compound; system; method; remark; Gibbs energy of reaction ΔrG (25 °C, all partial pressures 1 bar) [eV]; Gibbs energy of reaction ΔrG (400 °C, all partial pressures 1 bar) [eV]; Gibbs energy of reaction ΔrG (900 °C, all partial pressures 1 bar) [eV]
amorphous Si44O66 cell representing SiOₓ at x = 1.5; reaction Si-O + HCl → Si-Cl + H-O of one molecule with one Si-O bond, single typical bond, r = 1.63 Å, nearest neighbors 3 O + 1 Si for the attacked Si and 2 Si for the leaving O, θ(Si–O–Si) = 146°; r2SCAN+rVV10; "this method missed its lab check on reaction energies; the glass is a bond-switching model; the attacked bond doesn't fully break"; 1.67; 2.25; 3.00
hydrogen-free a-SiOC containing 9 at.% carbon (Si42C10O64 cell); reaction Si-C + HCl → Si-Cl + H-C of one molecule with one Si-C bond, one typical bond, r(Si–C) = 1.89 Å, CN(attacked Si) = 3 O + 1 C, CN(leaving C) = 4 Si, θ at C = 107°, 114°, 117° relative to the bond; r2SCAN+rVV10; "this method missed its lab check on reaction energies; the glass is a bond-switching model"; 2.41; 3.03; 3.84
hydrogenated amorphous carbon (a-C:H) with 36% H (modelled as C96H54); reaction C-C + HBr → C-Br + H-C of one molecule with one C-C bond, at one 1.55 Å bond picked for a low product, with the attacked C bonded to 1 H and 2 C, and the leaving C to 1 H and 3 C at angles of 103°, 114° and 117° to the bond; r2SCAN+rVV10; "this method missed its lab check on reaction energies; the glass is a bond-switching model; the molecule splits at another bond first"; 0.64; 1.23; 1.99
amorphous phase of Hf2Si2O5N2; reaction Si-O + NH3 → Si-NH2 + H-O of one molecule with one Si-O bond, reacting bond Si–O, d = 1.61 Å, one site picked for a low TS, attacked Si: 3 O, 1 N neighbours, leaving O: 1 Si, 1 Hf neighbours at 166° to the bond; r2SCAN+rVV10; "this method missed its lab check on reaction energies; a learned potential made the glass; other bonds change too; the search is unsure in glasses with a metal; the attacked bond doesn't fully break"; 0.92; 1.58; 2.42
amorphous phase of TiSi2O6; reaction Ti-O + NH3 → Ti-NH2 + H-O of one molecule with one Ti-O bond, breaking one 2.18 Å bond picked to give a low-energy product, where the target Ti has 6 bonds to O and the outgoing O has 3 to Ti, the breaking one meeting the others at 92° and 98°; r2SCAN+rVV10; "this method missed its lab check on reaction energies; a learned potential made the glass; other bonds change too; the search is unsure in glasses with a metal"; -0.50; 0.13; 0.91
amorphous Al3O3N; reaction Al-N + H2 → Al-H + H-N of one molecule with one Al-N bond, at one 1.93 Å bond picked for a low product, with the attacked Al bonded to 2 O and 2 N, and the leaving N to 4 Al at angles of 100°, 107° and 107° to the bond; r2SCAN+rVV10; "this method missed its lab check on reaction energies; a learned potential made the glass; other bonds change too; the search is unsure in glasses with a metal"; 0.63; 1.15; 1.86
OSG network (SiCOH) of composition Si30C10O55H30 with a third as many CH3 groups as silicon atoms; reaction Si-O + H2S → Si-SH + H-O of one molecule with one Si-O bond, for one 1.63 Å Si–O bond chosen for its low-energy transition state, attacked Si coordinated by 4 O, leaving O by 2 Si, Si–O–Si angle 126°; r2SCAN+rVV10; "this method missed its lab check on reaction energies; the glass is a bond-switching model"; 1.18; 1.79; 2.55
amorphous phase of SrTiO3; reaction Sr-O + HF → Sr-F + H-O of one molecule with one Sr-O bond, for one 2.66 Å bond chosen for a low-energy transition state, attacked Sr bonded to 7 O, leaving O bonded to 1 Ti and 3 Sr at 81°, 107° and 136° to that bond; r2SCAN+rVV10; "this method missed its lab check on reaction energies; a learned potential made the glass; other bonds change too; the search is unsure in glasses with a metal; the molecule falls apart with no barrier; the attacked bond doesn't fully break"; -1.04; -0.49; 0.22
amorphous phase of Y2O3; reaction Y-O + NH3 → Y-NH2 + H-O of one molecule with one Y-O bond, one typical site with d(Y–O) = 2.21 Å, CN(attacked Y) = 6 O, CN(leaving O) = 4 Y, ∠Y–O–Y = 94°, 106° and 132° to this bond; r2SCAN+rVV10; "this method missed its lab check on reaction energies; a learned potential made the glass; other bonds change too; the search is unsure in glasses with a metal; the attacked bond doesn't fully break; includes a lasting rearrangement of the glass"; 1.97; 2.62; 3.44
amorphous phase of TeO2; reaction Te-O + HF → Te-F + H-O of one molecule with one Te-O bond, for one 1.89 Å Te–O bond chosen for its low-energy transition state, attacked Te coordinated by 4 O, leaving O by 2 Te, Te–O–Te angle 107°; r2SCAN+rVV10; "this method missed its lab check on reaction energies; a learned potential made the glass"; -0.06; 0.49; 1.19
Si28B6P4O75 model of BPSG with three B and two P for every 14 Si; reaction P-O + HCl → P-Cl + H-O of one molecule with one P-O bond, one site chosen for a low-lying TS, bond length 1.57 Å, attacked P neighbors: 4 O, leaving O neighbors: 1 P + 1 Si, P–O–Si angle: 151°; r2SCAN+rVV10; "this method missed its lab check on reaction energies; the glass is a bond-switching model"; 0.38; 0.96; 1.71
amorphous phase of La2Si2O7; reaction La-O + H2S → La-SH + H-O of one molecule with one La-O bond, local geometry of one site picked for low-energy transition and final states: 2.64 Å bond from the attacked La (9 O ligands) to the leaving O (bound to 3 La, angles to the bond 95° and 138°); r2SCAN+rVV10; "this method missed its lab check on reaction energies; a learned potential made the glass; other bonds change too; the search is unsure in glasses with a metal; the attacked bond doesn't fully break"; -0.60; 0.01; 0.76
CH2-bridged OSG (SiCOH) with CH2 at 25% of the bridging sites (modeled as Si32C16O48H32); reaction Si-O + CH3OH → Si-OCH3 + H-O of one molecule with one Si-O bond, for one 1.63 Å Si–O bond chosen for its low-energy transition state, attacked Si coordinated by 4 O, leaving O by 2 Si, Si–O–Si angle 134°; r2SCAN+rVV10; "this method missed its lab check on reaction energies; the glass is a bond-switching model"; 0.44; 1.06; 1.85
amorphous phase of GeO2; reaction Ge-O + CH3OH → Ge-OCH3 + H-O of one molecule with one Ge-O bond, a single 1.77 Å bond, picked for its low product energy, between the attacked Ge (bound to 4 O) and the leaving O (bound to 2 Ge, bond angle 111°); r2SCAN+rVV10; "this method missed its lab check on reaction energies; a learned potential made the glass; other bonds change too; the attacked bond doesn't fully break"; -0.38; 0.21; 0.95
amorphous phase of Ta3N5; reaction Ta-N + HCl → Ta-Cl + H-N of one molecule with one Ta-N bond, breaking one 1.94 Å bond picked to give a low-energy product, where the target Ta has 5 bonds to N and the outgoing N has 3 to Ta, the breaking one meeting the others at 100° and 102°; r2SCAN+rVV10; "this method missed its lab check on reaction energies; a learned potential made the glass; other bonds change too; the search is unsure in glasses with a metal; the molecule falls apart with no barrier; the attacked bond doesn't fully break"; -0.55; 0.06; 0.83
phosphosilicate glass with one P to eight Si (modelled as Si32P4O74); reaction Si-O + CH3OH → Si-OCH3 + H-O of one molecule with one Si-O bond, at one 1.63 Å bond picked for a low transition state and for a low product, with the attacked Si bonded to 4 O, and the leaving O to 2 Si at an angle of 126° to the bond; r2SCAN+rVV10; "this method missed its lab check on reaction energies; the glass is a bond-switching model"; -0.07; 0.60; 1.44
amorphous phase of HfSiO4; reaction Si-O + NH3 → Si-NH2 + H-O of one molecule with one Si-O bond, single typical site: bond length 1.62 Å, Si under attack with 4 O neighbors, departing O with 2 Si neighbors and a bond angle of 133°; r2SCAN+rVV10; "this method missed its lab check on reaction energies; a learned potential made the glass; other bonds change too; the search is unsure in glasses with a metal; the search may have missed a lower form"; 0.01; 0.67; 1.51